Simulation summary

## CsCl-type CaPd, r2SCAN structure
LAK + Boltzmann transport with a constant mean free path results
remark: the same calculation in r2SCAN missed its lab check
ordinary weak-field Hall coefficient at 295 K (negative if electron-like): -1.14 ×10⁻¹⁰ m³/C

## Y3AlC (Pm-3m), r2SCAN structure
LAK + Boltzmann transport with a constant relaxation time results
remark: the same calculation in r2SCAN missed its lab check on Hall coefficients for a constant mean free path; its Fermi surface is small, so slight doping could change this greatly
ordinary weak-field Hall coefficient at 295 K (negative if electron-like): -189 ×10⁻¹⁰ m³/C

## LaRh3Ga2 (P6/mmm), r2SCAN structure
r²SCAN + SOC + Boltzmann transport with a constant relaxation time results
remark: the same calculation in r2SCAN missed its lab check on Hall coefficients for a constant mean free path; may not be converged; so anisotropic that a polycrystal's value can lie far from the mean
ordinary weak-field Hall coefficient at 295 K (negative if electron-like) (field along a): -0.154 ×10⁻¹⁰ m³/C
ordinary weak-field Hall coefficient at 295 K (negative if electron-like) (field along c): 11.2 ×10⁻¹⁰ m³/C
ordinary weak-field Hall coefficient at 295 K (negative if electron-like) (averaged over directions): 3.63 ×10⁻¹⁰ m³/C

## BaRh2Si2 (P2_1/c, no. 14), r2SCAN structure, axes b < c < a
r²SCAN + SOC + Boltzmann transport with a constant mean free path results
remark: the same calculation in r2SCAN missed its lab check; the mean Hall coefficient's sign depends on the scattering that is assumed; so anisotropic that a polycrystal's value can lie far from the mean
ordinary weak-field Hall coefficient at 295 K (negative if electron-like) (averaged over directions): 1.45 ×10⁻¹⁰ m³/C

## half-Heusler MgPtSb (F-43m, no. 216), r2SCAN structure
LAK + Boltzmann transport with a constant relaxation time results
remark: the same calculation in r2SCAN missed its lab check on Hall coefficients for a constant mean free path
ordinary weak-field Hall coefficient at 295 K (negative if electron-like): 1.85 ×10⁻¹⁰ m³/C

## alpha-Ca
r²SCAN + Boltzmann transport with electron-phonon scattering results
remark: this method missed its lab check on Hall coefficients for a constant mean free path
ordinary weak-field Hall coefficient at 295 K (negative if electron-like): -3.75 ×10⁻¹⁰ m³/C
phonon-limited Hall mobility at 295 K: 62 cm²/(V s)

## CaCdSn (P-62m, no. 189), r2SCAN structure
r²SCAN + SOC + Boltzmann transport with a constant relaxation time results
remark: the same calculation in r2SCAN missed its lab check on Hall coefficients for a constant mean free path; the mean Hall coefficient's sign depends on the scattering that is assumed
ordinary weak-field Hall coefficient at 295 K (negative if electron-like) (field along a): 38.8 ×10⁻¹⁰ m³/C
ordinary weak-field Hall coefficient at 295 K (negative if electron-like) (field along c): 14.4 ×10⁻¹⁰ m³/C
ordinary weak-field Hall coefficient at 295 K (negative if electron-like) (averaged over directions): 30.7 ×10⁻¹⁰ m³/C

## HfPdSi (Pnma, no. 62), r2SCAN structure, axes b < a < c
PBEsol + Boltzmann transport with a constant relaxation time results
remark: the same calculation in r2SCAN missed its lab check on Hall coefficients for a constant mean free path; its Fermi surface is small, so slight doping could change this greatly; the mean Hall coefficient's sign depends on the scattering that is assumed
ordinary weak-field Hall coefficient at 295 K (negative if electron-like) (field along a): -123 ×10⁻¹⁰ m³/C
ordinary weak-field Hall coefficient at 295 K (negative if electron-like) (field along b): 67.0 ×10⁻¹⁰ m³/C
ordinary weak-field Hall coefficient at 295 K (negative if electron-like) (field along c): 1.59 ×10⁻¹⁰ m³/C
ordinary weak-field Hall coefficient at 295 K (negative if electron-like) (averaged over directions): -18.2 ×10⁻¹⁰ m³/C

## LaIr2B2C (I4/mmm, no. 139), r2SCAN structure
LAK + Boltzmann transport with a constant relaxation time results
remark: the same calculation in r2SCAN missed its lab check on Hall coefficients for a constant mean free path
ordinary weak-field Hall coefficient at 295 K (negative if electron-like) (field along a): 3.45 ×10⁻¹⁰ m³/C
ordinary weak-field Hall coefficient at 295 K (negative if electron-like) (field along c): 1.06 ×10⁻¹⁰ m³/C
ordinary weak-field Hall coefficient at 295 K (negative if electron-like) (averaged over directions): 2.65 ×10⁻¹⁰ m³/C

## hexagonal Laves phase CaMg2, r2SCAN structure
PBEsol + Boltzmann transport with a constant mean free path results
remark: the same calculation in r2SCAN missed its lab check
ordinary weak-field Hall coefficient at 295 K (negative if electron-like) (field along a): 2.29 ×10⁻¹⁰ m³/C
ordinary weak-field Hall coefficient at 295 K (negative if electron-like) (field along c): 2.11 ×10⁻¹⁰ m³/C
ordinary weak-field Hall coefficient at 295 K (negative if electron-like) (averaged over directions): 2.23 ×10⁻¹⁰ m³/C

## YRe4Si2 (P4_2/mnm, no. 136), r2SCAN structure
PBEsol + Boltzmann transport with a constant relaxation time results
remark: the same calculation in r2SCAN missed its lab check on Hall coefficients for a constant mean free path; so anisotropic that a polycrystal's value can lie far from the mean
ordinary weak-field Hall coefficient at 295 K (negative if electron-like) (field along a): 0.768 ×10⁻¹⁰ m³/C
ordinary weak-field Hall coefficient at 295 K (negative if electron-like) (field along c): 0.242 ×10⁻¹⁰ m³/C
ordinary weak-field Hall coefficient at 295 K (negative if electron-like) (averaged over directions): 0.593 ×10⁻¹⁰ m³/C

## ZrPt (Cmcm, no. 63), r2SCAN structure, axes a < c < b
r²SCAN + SOC + Boltzmann transport with a constant mean free path results
remark: the same calculation in r2SCAN missed its lab check; the lattice has imaginary phonons at 295 K in one or more functionals
ordinary weak-field Hall coefficient at 295 K (negative if electron-like) (field along a): -3.54 ×10⁻¹⁰ m³/C
ordinary weak-field Hall coefficient at 295 K (negative if electron-like) (field along b): -2.15 ×10⁻¹⁰ m³/C
ordinary weak-field Hall coefficient at 295 K (negative if electron-like) (field along c): -0.797 ×10⁻¹⁰ m³/C
ordinary weak-field Hall coefficient at 295 K (negative if electron-like) (averaged over directions): -2.16 ×10⁻¹⁰ m³/C

## SrNi2P2 (I4/mmm, no. 139), r2SCAN structure
PBEsol + Boltzmann transport with a constant relaxation time results
remark: the same calculation in r2SCAN missed its lab check on Hall coefficients for a constant mean free path; a component's sign depends on the scattering that is assumed; so anisotropic that a polycrystal's value can lie far from the mean
ordinary weak-field Hall coefficient at 295 K (negative if electron-like) (field along a): 0.299 ×10⁻¹⁰ m³/C
ordinary weak-field Hall coefficient at 295 K (negative if electron-like) (field along c): -0.258 ×10⁻¹⁰ m³/C
ordinary weak-field Hall coefficient at 295 K (negative if electron-like) (averaged over directions): 0.113 ×10⁻¹⁰ m³/C

## BaAl2 (Fd-3m, no. 227), r2SCAN structure
LAK + Boltzmann transport with a constant mean free path results
remark: the same calculation in r2SCAN missed its lab check; the mean Hall coefficient's sign depends on the scattering that is assumed
ordinary weak-field Hall coefficient at 295 K (negative if electron-like): 4.11 ×10⁻¹⁰ m³/C

## Y2Ru3Ge5 (Ibam, no. 72), r2SCAN structure, axes c < a < b
r²SCAN + SOC + Boltzmann transport with a constant relaxation time results
remark: the same calculation in r2SCAN missed its lab check on Hall coefficients for a constant mean free path; the mean Hall coefficient's sign depends on the scattering that is assumed; so anisotropic that a polycrystal's value can lie far from the mean
ordinary weak-field Hall coefficient at 295 K (negative if electron-like) (field along a): -7.23 ×10⁻¹⁰ m³/C
ordinary weak-field Hall coefficient at 295 K (negative if electron-like) (field along b): 14.3 ×10⁻¹⁰ m³/C
ordinary weak-field Hall coefficient at 295 K (negative if electron-like) (field along c): 11.6 ×10⁻¹⁰ m³/C
ordinary weak-field Hall coefficient at 295 K (negative if electron-like) (averaged over directions): 6.23 ×10⁻¹⁰ m³/C

## HfI3 (P6_3/mcm, no. 193), r2SCAN structure
LAK + Boltzmann transport with a constant relaxation time results
remark: the same calculation in r2SCAN missed its lab check on Hall coefficients for a constant mean free path; without dispersion, so weakly bound layers or chains may lie too far apart; so anisotropic that a polycrystal's value can lie far from the mean
ordinary weak-field Hall coefficient at 295 K (negative if electron-like) (field along a): -1.87 ×10⁻¹⁰ m³/C
ordinary weak-field Hall coefficient at 295 K (negative if electron-like) (field along c): -181 ×10⁻¹⁰ m³/C
ordinary weak-field Hall coefficient at 295 K (negative if electron-like) (averaged over directions): -61.4 ×10⁻¹⁰ m³/C